formula, system, theory, remark, E − E_Pca2_1 [meV per formula unit]
"Ca-doped monoclinic HfO2 (P21/c) with 3.12% of cation sites doped, charge-compensating O vacancies on 1.56% of O sites and uncompensated O vacancies on a further 3.12%", "stress-free, one quasi-random Hf31CaO61 cell", HSE06 on r2SCAN+rVV10 geometries, not checked against measurements; a structure wasn't relaxed in its final electronic state; sensitive to the k-mesh or electronic state, -52.8
Eu-substituted m-phase Hf0.5Zr0.5O2 (P21/c) with a Eu cation fraction of 6.25% and a compensating O-vacancy fraction of 1.56%, "stress-free, one quasi-random Hf15Zr15Eu2O63 cell", GGA-PBEsol, not checked against measurements, -40.6
monoclinic (P21/c) Hf0.25Zr0.75O2 with Mg on 6.25% of the cation sites and compensating vacancies on 3.12% of the O sites, "stress-free, one quasi-random Zr23Hf7Mg2O62 cell", GGA-PBEsol, not checked against measurements, -53.7
"magnesium and molybdenum co-doped tetragonal-phase ZrO2 (P42/nmc), at 6.25% and 6.25% of cation sites, respectively", "stress-free, one quasi-random Zr28Mg2Mo2O64 cell", r2SCAN+rVV10, this method missed its lab check, -0.1